Computed values

At the ωB97X-D3(BJ) level, the transition state of the gas-phase reaction HN(CH3)2 + SiF(OSiH3)3 → HF + Si(OSiH3)3(N(CH3)2) (singlet path; second reactant: a molecular model of a fluoride; surface modeled: silica) shows an absolute value of the imaginary frequency of 101 cm⁻¹ and an overall charge on the first reactant's atoms by Hirshfeld (stockholder) partitioning of 0.36 e.
According to ωB97X-D3(BJ), the transition state of the gas-phase reaction Mo(cyclo[CH2CHCHCHCHCHCH])(CO)2 + cyclo[NHSiH2NHSiH2] → MoH(cyclo[CH2CHCHCHCHCHCH])(cyclo[NSiH2NHSiH2])(CO)2 (singlet path; second reactant: a molecular model of a silazane ring of two Si; surface modeled: silicon nitride) has an absolute value of the imaginary frequency of 893 cm⁻¹, a C···H separation in the additional bonding contact between the reactants of 1.76 Å, a Mayer bond order of the extra carbon–hydrogen bond connecting the two reactant fragments of 0.15 and an overall charge on the first reactant's atoms by Hirshfeld (stockholder) partitioning of 0.28 e.